| crystal | space group | case | method | remark | result |
|---|---|---|---|---|---|
| TaSiGe | Fmm2 | - | DFT (PBEsol) | - | electronic density of states near the Fermi level (within about 0.4 eV) 0.278 states/eV per atom; energy of mixing ΔE_mix (reference states: TaGe2 and TaSi2, both in space group I4/mmm) 18.99 meV per atom |
| Au5Ag4Zn4 | P-1 | neutral Au-on-Ag antisite, 26-atom cell | DFT (PBEsol) | doubtful | electronic density of states near the Fermi level (within about 0.4 eV) 0.302 states/eV per atom |
| BaLaSb | I4/mmm | - | r²SCAN-L | - | electronic density of states near the Fermi level (within about 0.4 eV) 1.116 states/eV per atom |
| Fe4Rh4Ni5 | P-1 | Va_Fe^{0} defect, 26-atom simulation cell | DFT (PBEsol) | - | electronic density of states near the Fermi level (within about 0.4 eV) 1.190 states/eV per atom; electron spin polarization in an energy window around EF -13.12 %; total magnetization of the cell 29.49 Bohr magnetons; largest on-site spin moment 2.828 Bohr magnetons |